DFT results

r2SCAN meta-GGA run on freestanding 1LG, one impact of a neutral 5 eV Cl atom, incident along the normal, on a line that passes 1.10 Å from C at the top and 1.11 Å from C at the top, slab at 0 K, at the moment of the greatest force on the projectile (remark: not checked against measurements; one trajectory, not a mean) finished: potential energy (relative to the slab at rest and the projectile far away) = 3.12 eV
RPBE on r²SCAN geometries run on reconstructed bare β-Si₃N₄(0001), one impact of a neutral 25 eV H atom, incident along the normal, aimed at a point 0.1 Å from the highest Si atom, on a line that passes 0.10 Å from Si 0.6 Å below the top and 1.66 Å from N at the top, slab at 0 K, at the moment of the greatest force on the projectile (remark: not checked against measurements; the pseudopotentials make the closest collision's repulsion too low; one trajectory, not a mean) finished: potential energy (relative to the slab at rest and the projectile far away) = 24.12 eV
PBEsol on r²SCAN geometries run on Si(100)-(2×1):Br with one Br per dimer Si atom, one impact of a neutral 25 eV Br atom, incident along the normal, on a line that passes 0.93 Å from Br 2.1 Å above the top and 0.70 Å from Si at the top, slab at 0 K, at the moment of the greatest force on the projectile (remark: not checked against measurements; one trajectory, not a mean) finished: potential energy (relative to the slab at rest and the projectile far away) = 8.16 eV
PBEsol on r²SCAN geometries run on bare α-Al₂O₃(0001), one impact of a neutral 25 eV Ar atom, incident along the normal, on a line that passes 0.74 Å from O 0.1 Å below the top and 1.36 Å from Al at the top, slab at 0 K, at the moment of the greatest force on the projectile (remark: not checked against measurements; one trajectory, not a mean) finished: potential energy (relative to the slab at rest and the projectile far away) = 10.52 eV
RPBE on r²SCAN geometries run on fluorinated monoclinic HfO2(-111), with 18.3 F per nm², after adding 6.1 HF per nm², one impact of a neutral 50 eV Ar atom, incident along the normal, on a line that passes 1.12 Å from H 2.2 Å below the top and 0.58 Å from O 2.9 Å below the top, slab at 0 K, at the moment of the greatest force on the projectile (remark: not checked against measurements; one trajectory, not a mean) finished: potential energy (relative to the slab at rest and the projectile far away) = 17.39 eV
r2SCAN meta-GGA run on clean (110)-oriented tungsten surface, one impact of a neutral 25 eV O atom, incident along the normal, on a line that passes 0.87 Å from W at the top and 0.84 Å from W 2.1 Å below the top, slab at 0 K, at the moment of the greatest force on the projectile (remark: not checked against measurements; one trajectory, not a mean) finished: potential energy (relative to the slab at rest and the projectile far away) = 10.39 eV
r²SCAN+rVV10 on r²SCAN geometries run on clean (111)-oriented copper surface, one impact of a neutral 5 eV O atom, incident along the normal, on a line that passes 0.71 Å from Cu at the top and 1.90 Å from Cu at the top, slab at 0 K, at the moment of the greatest force on the projectile (remark: not checked against measurements; one trajectory, not a mean) finished: potential energy (relative to the slab at rest and the projectile far away) = 1.01 eV
RPBE on r²SCAN geometries run on clean (110)-oriented molybdenum surface, one impact of a neutral 75 eV Ar atom, incident along the normal, aimed at a point 0.1 Å from the middle of the widest gap between the top atoms, on a line that passes 1.56 Å from Mo at the top and 1.72 Å from Mo at the top, slab at 0 K, at the moment of the greatest force on the projectile (remark: not checked against measurements; one trajectory, not a mean) finished: potential energy (relative to the slab at rest and the projectile far away) = 45.95 eV
RPBE on r²SCAN geometries run on (100) face of MgO with no adsorbed species, one impact of a neutral 50 eV Ar atom, incident along the normal, aimed at a point 0.1 Å from the middle of the widest gap between the top atoms, on a line that passes 1.40 Å from O at the top and 1.45 Å from Mg at the top, slab at 0 K, at the moment of the greatest force on the projectile (remark: not checked against measurements; one trajectory, not a mean) finished: potential energy (relative to the slab at rest and the projectile far away) = 19.64 eV
PBEsol on r²SCAN geometries run on initially bare TiN(100), after adding 8.4 Cl per nm², one impact of a neutral 25 eV Ar atom, incident along the normal, aimed at a point 0.1 Å from the highest atom, which is Cl, on a line that passes 0.10 Å from Cl 2.2 Å above the top and 0.10 Å from Ti at the top, slab at 0 K, at the moment of the greatest force on the projectile (remark: not checked against measurements; one trajectory, not a mean) finished: potential energy (relative to the slab at rest and the projectile far away) = 12.86 eV
r²SCAN+rVV10 on r²SCAN geometries run on GaN(0001), with three Cl for every four top Ga atoms, one impact of a neutral 35 eV Ar atom, incident along the normal, aimed at a point 0.1 Å from the middle of the widest gap between the top atoms, on a line that passes 0.89 Å from Ga 0.1 Å below the top and 0.96 Å from N 0.7 Å below the top, slab at 0 K, at the moment of the greatest force on the projectile (remark: not checked against measurements; one trajectory, not a mean) finished: potential energy (relative to the slab at rest and the projectile far away) = 15.96 eV